DFT results

We ran DFT (LDA) on SrO$_{2}$ (space group I4/mmm, no. 139) (under 3 GPa pressure) and found that its calculated smallest direct gap is 2.654 eV.
We ran DFT (r2SCAN) on Na$_{2}$AgTlF$_{6}$ (space group R3, no. 146) and found that its volume is 14.8 Å³/atom.